{"compound": "OsTlO3", "space_group": "R-3", "system": "neutral Tl-on-Os antisite, 40-atom cell", "method": "HSE06", "total magnetic moment per cell [μB]": 1, "max. atomic spin moment m_s [μB]": 1.509}
{"compound": "MgHf2O5 (magnesium hafnium oxide)", "space_group": "#63", "system": "(001) face, 10.4 Å film", "method": "r²SCAN", "electron affinity χ [eV]": 1.46}
{"compound": "PdRhSe3 (palladium rhodium selenide)", "space_group": "#148", "system": "neutral Rh-site vacancy (V_Rh), 30-atom cell, from the pure elements", "method": "SOGGA11", "remark": "doubtful: it includes the strain energy of another functional's geometry", "ΔE_f [eV]": 2.15}
{"compound": "Mg3Hg2ZnTe6 (magnesium mercury zinc telluride)", "space_group": "#156", "system": "neutral Zn-on-Mg antisite defect (Zn_Mg) (site 1 of 3), 36-atom cell", "method": "HSE06", "computed widest DOS gap near the Fermi level E_F [eV]": 0.967, "computed energy gap between occupied and unoccupied states [eV]": 0.967}
{"compound": "SrPO3F", "space_group": "#14", "system": "neutral O interstitial (O_i), 24-atom cell", "method": "r²SCAN", "computed widest DOS gap near the Fermi level E_F [eV]": 5.079, "computed energy gap between occupied and unoccupied states [eV]": 5.079}
{"compound": "Y3O4Cl", "space_group": "#63", "system": "S replacing O (S_O) (site 1 of 3), 1 in 16", "method": "PBEsol", "substitution energy E_sub [eV]": 2.96}
{"compound": "LaAuS2 (lanthanum gold sulfide)", "space_group": "#51", "system": "(001) face, 5.8 Å film", "method": "HSE06", "electron affinity χ [eV]": 2.98}
{"compound": "SrCa2Zn2", "space_group": "P4/mbm", "system": "Ga substituting for Zn, 1 in 12", "method": "AM05", "DOS within ~0.4 eV of E_F [states/eV per atom]": 0.800}
{"compound": "MnCdAl4O8", "space_group": "F-43m", "method": "r²SCAN", "V/N [Å3/atom]": 10.2}
{"compound": "Ba2Cu2Cd2S5", "space_group": "C2/m", "system": "(100) surface, 13.2 Å film", "method": "BEEF-vdW", "remark": "doubtful: it includes the strain energy of another functional's geometry", "γ_surf [J/m^2]": 0.50}
{"compound": "Ag-Zn-In compound Ag3ZnIn8", "space_group": "#221", "method": "PBEsol", "V/N [Å3/atom]": 23.2}
{"compound": "Cd3Hg2Te5", "space_group": "Cm", "system": "neutral Cd interstitial, 30-atom cell, from the pure elements", "method": "r²SCAN", "ΔE_f [eV]": 0.65}